Simulation summary

- La3Sc7Pt4 (C2/m, no. 12): DFT (r2SCAN) Fermi-level density of states g(EF) in the presence of SOC 1.10 per eV per atom, binding energy per atom relative to free atoms (SOC included) 5.11 eV per atom
- NiIrAsO6 (P-31c, no. 163): r2SCAN+U Fermi-level density of states g(EF) in the presence of SOC 0.11 per eV per atom